DFT results

Q: What does r2SCAN+U give for CsNiPO₄ (Pna2₁)?
A: The magnetic moment is 0.00 μB per atom.